Simulation summary

crystal & space group & system & theory & result \\
\hline
Ru & P63/mmc & free-standing 2.99 nm thick (0001) film, 14 atomic layers, with 7.9 F atoms/nm² adsorbed in an ordered layer on the top face & r²SCAN & height of F above the film's highest atom 1.66 Å; shortest distance from adsorbed F to Ru 2.10 Å \\
TaN & P-6m2 & free-standing 1.3 nm thick (0001) film, 9 atomic layers, both faces Ta-terminated, with 6.7 F atoms/nm² adsorbed in an ordered layer on the top face & r²SCAN & height of F above the film's highest atom 1.36 Å; shortest distance from adsorbed F to Ta 2.19 Å \\